First-principles data

Formula  Symmetry  Method  Shear modulus G [GPa]  Young's modulus [GPa]  experiment
O3 Ti1 Y1  Cc  r2SCAN+U  73  188  -
Ni3 Pd1 Pt2  P4/mmm  r²SCAN  91  239  -
BaTi2Sb2  I4/mmm  r²SCAN  25  64  -
B2 Fe1 O6 V1  P312  r2SCAN+U  95  246  -
FeCoAl2  I4/mmm  r²SCAN  111  269  -
Al6 Fe3 Mo1 Si2  P4/mmm  r²SCAN  127.8  295  -
Bi1 Nb1 O4  P3  r²SCAN  11  27  -
Al3 O12 Sc2 Y3  Ia-3d  r²SCAN  92  234  -
Al1 Ir1 Mg1 Na1 O6  R3  r2SCAN+rVV10  74  190  -
Cr1 Mn2 Nb3 Si3  Amm2  r²SCAN  99  246  -
O3 Ti2  Immm  r2SCAN+U  81  213  O3 Ti2 (R-3c): shear modulus = 94.5 GPa
TiRhBi3  Cmmm  r2SCAN+rVV10  14  37  -
Li1 S4 Ti2 V1  P-3m1  r²SCAN  54  129  -
FePtGe2  Pmc21  r²SCAN  68  175  -
melilite-type Sr2MgGe2O7  -  r²SCAN  39  101  -
Fe1 O4 Ta1  P2/c  r2SCAN+U+rVV10  90  237  -
La1 O2  C2/m  r²SCAN  39  101  -
C2 Ga1 Mn2 Ti1  P6_3/mmc  r²SCAN  116  282  -
Li1 Na1 Pd1 Se2  Cmc2_1  r2SCAN+rVV10  17  46  -
SrMnO(BO3)  Pnma  r2SCAN+U  52  134  -
LaCoSi  P4/nmm  r²SCAN  35  84  -
Y2Ga3  Immm  r²SCAN  48  118  -
K8Ag2WS8  C2  r²SCAN  6  16  -
Mo1 O4 W1  Pmc2_1  r2SCAN+U  54  139  -
NaLa2Os3O11  Pn-3  r²SCAN  46  125  -
HfTi7  P-6m2  r²SCAN  53  138  -
Fe6 O12 W1  R-3  r²SCAN  61  162  -
Li2Tc4O9  P-3c1  r²SCAN  36  98  -
Mn2 Na4 O10 Rh1 Sc3  P3m1  r²SCAN  63  159  -
C2 Lu1 Mn1  P6_3/mmc  GGA-PBEsol  131  317  -
C2 Cr2 Nb1  R-3m  r²SCAN  54  144  -
Pd3 V2  Immm  r²SCAN  73  190  -